r2SCAN+U gives MoBrF2 (space group I41/amd) a D_calc of 3.67 g cm⁻³ and an E_compound − E_competing phases of 30 meV atom⁻¹.

r2SCAN+U predicts that ZnMnO2 (space group P-4m2) has a D_calc of 5.06 g cm⁻³.

PBE gives Nb2IrB2 (space group Pnnm) a D_calc of 11.00 g cm⁻³, an E_compound − E_competing phases of 44 meV atom⁻¹, a cohesive energy (E_coh) of 7.47 eV/atom and a density of states at the Fermi energy of 0.46 per eV per atom.

r2SCAN gives ordered Sr0.5Ca0.5Co2As2 (space group P4/mmm) a D_calc of 6.41 g cm⁻³, an E_compound − E_competing phases of 2 meV atom⁻¹, a cohesive energy (E_coh) of 4.03 eV/atom and a density of states at the Fermi energy of 0.48 per eV per atom.

r2SCAN+U predicts that MoO3 (space group Ima2) has a D_calc of 4.37 g cm⁻³ and an E_compound − E_competing phases of 42 meV atom⁻¹. Experiment gives MoO3 (Pnma) a density of 4.7 g/cm³ (298 K).

r2SCAN+U+rVV10 predicts that CsCrO2 (space group Pna21) has a D_calc of 4.95 g cm⁻³ and an E_compound − E_competing phases of 175 meV atom⁻¹.

r2SCAN gives TiV2H6 (space group Immm) (no spin) a D_calc of 4.47 g cm⁻³, a cohesive energy (E_coh) of 3.45 eV/atom and a density of states at the Fermi energy of 0.377 per eV per atom.

r2SCAN+U gives Sr3Fe2O6 (space group Imm2) a D_calc of 5.18 g cm⁻³ and a density of states at the Fermi energy of 0.06 per eV per atom.